{"formula": "LaY₄N₅", "sg": "#166", "case": "ε_biax = -1% in the (0001) plane", "xc": "HSE", "theoretical band gap [eV]": 0.9}
{"formula": "ordered In₀.₄Ga₀.₂Al₀.₄P", "sg": "#8", "case": "ε_biax = +1.5% in the (100) plane", "xc": "GFN1-xTB (tight binding)", "energy relative to the unstrained cell [meV/atom]": 4.044, "mean in-plane stress, positive in tension [GPa]": 1.821}
{"formula": "In4GaAlN6", "sg": "Cm", "case": "-1.2% uniaxial strain along [100]", "xc": "PET-MAD-S 1.6 (machine-learned potential)", "energy relative to the unstrained cell [meV/atom]": 1.354, "uniaxial stress, positive in tension [GPa]": -2.500}
{"formula": "GeSi₂", "sg": "#74", "xc": "PBE0@PBE", "theoretical band gap [eV]": 1.6}
{"formula": "bismuth monochloride (BiCl)", "sg": "#12", "xc": "r²SCAN+D4", "electron effective mass [electron masses]": 0.22}
{"formula": "WCrS₂Se₂", "sg": "#156", "case": "ε_biax = -1% in the (0001) plane", "xc": "PBE+D3(BJ)", "energy relative to the unstrained cell [meV/atom]": 3.078, "mean in-plane stress, positive in tension [GPa]": -2.615}
{"formula": "Ni₃Pd", "sg": "#225", "case": "P = 2.5 GPa", "xc": "GGA-PBE", "density of states within about 0.2 eV of the Fermi level [states/eV per atom]": 1.538, "mean Fermi velocity [10⁵ m/s]": 2.449, "spin polarisation near the Fermi level [%]": -64.60, "largest spin moment on one atom [μB]": 0.650}
{"formula": "Pt₅TlAs", "sg": "#123", "xc": "GGA-PBE", "volume [Å³ per atom]": 17}
{"formula": "Be₁₅V₆Cu₈", "sg": "#225", "xc": "GGA-PBE", "lattice constant a [Å]": 10.53}
{"formula": "YInN₂", "sg": "#166", "xc": "PW91", "formation energy [eV per atom]": -1.0}
{"formula": "HfZr2Zn", "sg": "Fm-3m", "xc": "WC", "density of states within about 0.2 eV of the Fermi level [states/eV per atom]": 1.207, "mean Fermi velocity [10⁵ m/s]": 2.910}
{"formula": "CaSrTi2O6", "sg": "Amm2", "case": "-3% biaxial strain in the (001) plane", "xc": "DFT-LDA", "hole mass (harmonic mean over directions) [m_e]": 1.264, "energy relative to the unstrained cell [meV/atom]": 26.46, "mean in-plane stress, positive in tension [GPa]": -12.88}
{"formula": "Na₂HgO₂", "sg": "#139", "case": "ε_biax = +0.8% in the (001) plane", "xc": "GGA-PBE", "lowest optical phonon at the zone centre (negative if imaginary) [cm⁻¹]": 106.6, "mean electronic relative permittivity": 3.579, "long-wavelength refractive index (mean over directions)": 1.892}
{"formula": "Cs₂MoLiF₆", "sg": "#225", "xc": "GGA-PBE", "largest spin moment on one atom [μB]": 1.715}
{"formula": "Mn3NiN", "sg": "P-4m2", "xc": "AM05", "remark": "doubtful: it includes the strain energy of another functional's geometry", "formation energy [eV per atom]": -0.3}
{"formula": "zinc telluride (ZnTe)", "sg": "#181", "xc": "MACE-MPA-0 (machine-learned potential)", "lowest optical phonon at the zone centre (negative if imaginary) [cm⁻¹]": 45.06}